Ca2Cu2In [Immm] by r2SCAN → cell volume per atom 22.3 Å^3/atom
CsAl2F7 [No. 63], compare: mixture by RPBE → bandgap computed using the RPBE functional 6.66 eV
eta-manganese(II) nitride by r2SCAN → E_f -0.58 eV per atom; vs experiment: formation enthalpy = -204.2 kJ/mol (tetragonal)
CdSeO3·H2O [Ama2] by r2SCAN+D4 → total magnetic moment per atom 0.00 μ_B/atom
RbKIF2 [No. 139] by HSE06 → theoretical electronic band gap 2.10 eV
SrAu2ThO4 [No. 12] by HSE06 → theoretical minimum direct energy gap 4.04 eV, ρ_calc 8.41 g/cm³, signed distance to the hull of all other phases (positive above) 78 meV per atom
Cs3Ag3Sb2 [No. 166] by HSE06 → cell volume per atom 38.7 Å^3/atom
cobalt trifluoride (CoF3) [No. 14] by r2SCAN+U → largest atomic magnetic moment 3.10 Bohr magnetons, saturation magnetisation μ_0M_s 0.00 T, energy gain of the FM state over the most stable alternative spin configuration -142 meV per magnetic atom; vs experiment: CoF3 (R-3c): ordered moment = 4.4 μB (for Co, 4.2 K)
RbBiO3 [No. 63] by HSE06 → theoretical minimum direct energy gap 1.98 eV
Zr2N2Te [P-3m1] by PBE → ρ_calc 6.64 g/cm³, signed distance to the hull of all other phases (positive above) -28 meV per atom, cohesive energy 6.49 eV per atom, Fermi-level density of states 0.14 per eV per atom
C3S2Cl4 [Cmcm] by a learned potential, harmonic, on a structure that the potential relaxed and DFT didn't → lowest Γ-point optical phonon frequency from a machine-learned potential (negative if imaginary) 12 cm⁻¹, ML-potential frequency of the top Gamma-point phonon excluding the LO shift 1436 cm⁻¹, minimum phonon frequency over cell-doubling q-points with a machine-learned interatomic potential (negative values denote imaginary frequencies) -21 cm⁻¹, wavenumber of the largest imaginary mode from a machine-learned force field (written as negative, 0 if absent) -21 cm⁻¹, maximum phonon frequency (machine-learning potential) 1436 cm⁻¹
Cs2NaLaSb2 [No. 115] by r2SCAN → total magnetic moment per atom 0.00 μ_B/atom
Zr3Ru3As4 [No. 220] by r2SCAN → cell volume per atom 18.7 Å^3/atom
RbSiON [No. 29] by r2SCAN → G 44 GPa, tensile modulus 111 GPa
Hf3Se [No. 82] by r2SCAN → E_f -0.62 eV per atom
Cs2PbBrF5 [No. 107] by r2SCAN+rVV10 → ρ_calc 5.27 g/cm³, cohesive energy 3.60 eV per atom
GdPd2PtB [No. 99] by r2SCAN → E_f -0.81 eV per atom
NaMn2O4 [No. 2] by r2SCAN+U → ρ_calc 3.99 g/cm³
Sc3Fe4AlGe [No. 24] by r2SCAN → E_f -0.33 eV per atom
Rh2BeAl [No. 225] by the RPA on formation and cohesion (on PBEsol's orbitals) → energy of formation from the elements within the RPA -0.88 eV per atom, cohesive energy E_coh from ACFDT-RPA 5.18 eV per atom
LiAuO2 [No. 12] by r2SCAN → theoretical electronic band gap 1.67 eV
Ag4TiTe4 [I-42m] by HSE06 → theoretical electronic band gap 1.55 eV
CaSnTeO6 [No. 149] by r2SCAN → E_f -1.95 eV per atom
cesium lithium tungstate (CsLiWO4) [No. 8] by r2SCAN → cell volume per atom 20.6 Å^3/atom